Calculated properties

amorphous phase of In-Ga-Zn-O with 1:4:1 cation stoichiometry, O atom (bonded to 2 In, 1 Ga and 1 Zn; 2.78 Å from the defect) at an O vacancy (charge +2; the missing O was bonded to 3 In and 1 Ga; nearest metals In at 2.4 Å, In at 2.5 Å, In at 2.5 Å, Ga at 2.5 Å and Ga at 3.2 Å) / DFT-r2SCAN (remark: not checked against measurements; a learned potential made the glass; includes a lasting rearrangement of the glass; without the cell's charged background, about 0.2 eV higher per unit of positive charge; with the core hole its sign may differ) / initial-state contribution to the O 1s binding energy shift from the average over O atoms in the defect-free film 0.15 eV / defect-induced initial-state shift in the O 1s binding energy of the same atom -0.07 eV
Eu-substituted Pbca Hf$_{0.5}$Zr$_{0.5}$O$_{2}$ (antipolar orthorhombic), Eu/(all cations) = 18.8%, compensating O vacancy site fraction = 4.69%, 0 GPa, Hf$_{13}$Zr$_{13}$Eu$_{6}$O$_{61}$ quasirandom supercell, single configuration / r²SCAN+rVV10 (remark: the antipolar phase is strongly distorted; a more distorted form of the stress-free antipolar phase is lower) / effective coordination number around O 3.4 / mean interatomic distance from O to its bonded neighbors 2.160 angstrom
HfO$_{2}$ in the tetragonal P42/nmc phase with 12.5% scandium and 6.25% molybdenum substitution on the cation sublattice, 0 GPa, Hf$_{26}$Sc$_{4}$Mo$_{2}$O$_{64}$ quasirandom supercell, single configuration / DFT-r2SCAN (remark: the same calculation in r2SCAN+rVV10 missed its lab check; the tetragonal cell is distorted, and is tetragonal only on average) / average low-frequency dielectric constant at constant strain 32.9 / lowest principal clamped static permittivity ε^S 22.1 / intermediate principal static dielectric constant at constant strain 35.0 / greatest principal value of the static relative permittivity tensor at zero strain change 41.6
amorphous In2O3, O atom (bonded to 4 In at 2.13 to 2.24 Å), defect-free, quenched sample 6 / r²SCAN with semicore states (remark: such values missed their lab check; a learned potential made the glass) / NQCC C_Q for ¹⁷O -3.04 MHz
AlSc in Pm-3m, migration of the B interstitial, p(B$_{2}$H$_{6}$) = p(H$_{2}$) = 1 bar, assuming a dilute solution and no compound formation / r²SCAN + harmonic transition-state theory (remark: not checked against measurements; the whole cell distorts at a saddle, so it may depend much on the cell's size; beyond the dilute limit, so only a formal value) / log₁₀[Φ/(atoms m⁻¹ s⁻¹)] at 400 °C 15.6 / log₁₀[Φ/(atoms m⁻¹ s⁻¹)] at 800 °C 20.2
titanium monosilicide (TiSi) in Pnma, S at a vacancy trap on the Ti sublattice, S with 1 Si and 4 Ti neighbors, host Si shifted off the regular lattice positions / RPBE on rescaled r²SCAN geometries (remark: not checked against measurements) / binding energy of interstitial sulfur to the vacancy excluding ZPE (positive for attraction) 2.78 eV / S–vacancy binding energy (relative to interstitial S, positive for attraction, with r2SCAN ZPE correction) 2.79 eV
amorphous phase of In-Ga-Zn-O with 5:1:6 cation stoichiometry, In atom (bonded to 5 O; 3.31 Å from the defect) at an O vacancy (charge +2; the missing O was bonded to 2 In and 2 Zn; nearest metals Zn at 2.1 Å, In at 2.2 Å, In at 2.3 Å, Zn at 2.4 Å and Zn at 3.2 Å) / HSE06 on r²SCAN geometries (remark: such values missed their lab check, which had only other elements; a learned potential made the glass) / ¹¹⁵In quadrupolar coupling constant C_Q -104 MHz
bare Ir(111) surface, reaction Cu(acac)2 → Cu(acac)* + acac* (dissociative adsorption), A = 1.02 nm² per surface cell / r²SCAN+rVV10 (remark: a bond of the adsorbed molecule has already changed) / change in the pre-reaction adsorption energy on including ZPE -0.03 eV
hydroxylated anatase TiO$_{2}$ (001) facet with 4.7 singly coordinated OH groups per nm², O atom (in Cl2HOTi; bonded to H and Ti, and to Ti of the surface) of the adsorbed product of the step O-TiCl3* + H2O → O-TiCl2(OH)* + HCl (earlier: TiCl4 binds at O-H and loses Cl as HCl), θ = 0.78 nm⁻² / PBEsol ΔSCF on r²SCAN+rVV10 geometries (remark: not checked against measurements; the real surface's full reconstruction is left out; the product may have lower forms) / O 1s core-level shift with respect to O bound to 2 H atoms in gaseous H$_{2}$O -2.60 eV
amorphous Ga-Zn oxide (Ga:Zn = 1:5), O atom (bonded to 1 Ga and 3 Zn; to 1 Ga and 2 Zn without the defect; 3.49 Å from the defect) at interstitial H (charge -1; as a hydroxyl; nearest metals Zn at 2.4 Å, Zn at 2.5 Å, Zn at 2.5 Å, Zn at 2.6 Å and Ga at 2.8 Å) / DFT-r2SCAN (remark: not checked against measurements; a learned potential made the glass; metals trap two of the electrons, and in HSE06 such forms are almost never as stable as charge +1; includes a lasting rearrangement of the glass; without the cell's charged background, about 0.2 eV higher per unit of positive charge; with the core hole its sign may differ) / initial-state contribution to the O 1s binding energy shift from the average over O atoms in the defect-free film 0.34 eV / defect-induced initial-state shift in the O 1s binding energy of the same atom 0.44 eV
N$_{2}$H$_{4}$(a) → NH$_{2}$NH(a) + H(a) on the Mo(321) surface with a preadsorbed bromine density of 6.3 atoms/nm², in-plane cell area 1.11 nm² / rev-vdW-DF2 (remark: this method missed its lab check on clean surfaces' barriers; the barrier may be too high, as the path starts above the reactants' lowest state; any barrier to entering the layer is left out) / E$_{TS}$ relative to the gas-phase reactant -0.84 eV
zircon (ZrSiO$_{4}$), P-for-Si substitution next to a P-for-Si substitution, charge +1, spin 1/2, about Cs symmetry, nucleus: Zr with 8 O at 2.18 to 2.37 Å, with the most spin / r²SCAN on HSE06 geometries (remark: not checked against measurements; this charge is never the stable one) / e²qQ/h (⁹¹Zr) -57.3 MHz